Computed values

| crystal | space group | functional | offset of the lowest direct gap above the band gap, calculated with the optimally tuned hybrid [eV] |
|---|---|---|---|
| LiKTe | P4/nmm | an optimally tuned hybrid (PBE-based, with a spin-orbit correction) | 0.00 |
| YLiF₄ | I4₁/a | an optimally tuned hybrid (PBE-based, with a spin-orbit correction) | 0.00 |
| layered perovskite TiLaNaO₄ | - | an optimally tuned hybrid (PBE-based, with a spin-orbit correction) | 0.10 |
| MoTl₂O₄ | C2 | an optimally tuned hybrid (PBE-based, with a spin-orbit correction) | 0.22 |